Calculated properties

crystal & symmetry & case & functional & ε(1+/0) − E$_{v}$ [eV] & E$_{c}$ − ε(1+/0) [eV] \\
\hline
ordered InAs$_{0.75}$P$_{0.25}$ & P-43m & oxygen atom occupying an arsenic lattice site (O$_{\mathrm{As}}$) & DFT-HSE06 & 0.65 & 0.00 \\